DFT results

Task: estimate the PBEsol result for Os replacing Fe (site 1 of 2) in h-ferroferric oxide [Cmcm, No. 63] (on 1 of 18 sublattice sites) (remark: not the ground state).
Answer: density of states within about 0.4 eV of the Fermi energy 0.794 states/eV per atom, spin polarization P close to the Fermi level -65.60 %, total spin moment per cell 54.08 Bohr magnetons and largest local spin magnetic moment μ_spin 3.588 Bohr magnetons